Computed values

low-density a-InGaZnO4 (ρ = 4.75 g/cm³), Zn atom (bonded to 4 O; 2.88 Å from the defect) at interstitial H (charge +1; as a hydroxyl; nearest metals Ga at 2.4 Å, Ga at 2.6 Å, Zn at 2.7 Å, Zn at 2.9 Å and In at 3.2 Å)
functional: r2SCAN
remark: such values missed their lab check; a learned potential made the glass
⁶⁷Zn NQCC (C_Q): -25.7 MHz
quadrupolar asymmetry parameter η_Q: 0.69